First-principles data

* film of cubic SrS(100) on cubic InP(100): r2SCAN+rVV10 with HSE06 band edges valence band offset E_v(SrS) − E_v(InP) -1.23 eV, conduction band offset E_c(SrS) − E_c(InP) 0.80 eV
* Pnma SrCaSi(100) on F-43m InAs(110): r2SCAN+rVV10 ideal work of separation (W_sep) 1.25 J/m^2, d_min (film–substrate) 2.39 Å, dipole-induced potential shift at the interface -2.54 eV
* BiOBr/WSi₂N₄ heterobilayer: r2SCAN+rVV10 with HSE06 band edges conduction band offset E_c(BiOBr) − E_c(WSi₂N₄) -1.927 eV
* Pt₂Si/Si(110) metal-semiconductor junction, with interfacial In: DFT-r2SCAN interfacial energy 0.55 J/m^2
* Re₂P/diamond(001) metal-semiconductor junction: DFT-r2SCAN interfacial energy 4.13 J/m^2
* a-SiO₂/3C-SiC(001) junction, slab 3 of 3: r2SCAN+rVV10 (remark: not checked against measurements) clamped-ion relative permittivity of the film in the thickness direction 2.20
* Pt₂Ga₃/AlN(0001) metal-semiconductor junction: r2SCAN with HSE06 band edges (remark: this method failed its lab check) electron barrier height 2.91 eV, hole barrier height 2.70 eV
* film of tetragonal CuAlSe₂(103) on tetragonal CuInS₂(103), lattice match 4: r2SCAN+rVV10 with dielectric-dependent hybrid r2SCAN band edges (remark: not checked against measurements) valence band offset E_v(CuAlSe₂) − E_v(CuInS₂) -0.12 eV, conduction band offset E_c(CuAlSe₂) − E_c(CuInS₂) 1.28 eV
* PtSSe/WTeS heterobilayer: r2SCAN+rVV10 with HSE06 band edges conduction band offset E_c(PtSSe) − E_c(WTeS) 0.432 eV
* a-ZrO₂ on a Si substrate: DFT-r2SCAN (remark: a learned potential made the glass; this method failed its lab check) insulator mass density ρ 5.262 g/cm3, high-frequency dielectric constant of the insulator 4.525
* amorphous La0.5Ta0.5O1.71N0.19 on InGaAs2: dielectric-dependent PBE0 (remark: a learned potential made the glass; this method failed its lab check) calculated electronic band gap of the insulating layer 4.931 eV
* MoSSe/WS₂ heterobilayer: r2SCAN+rVV10 binding energy per unit area 17.79 meV Å⁻², vdW gap width 3.516 Å, interface dipole (ID) -0.029 eV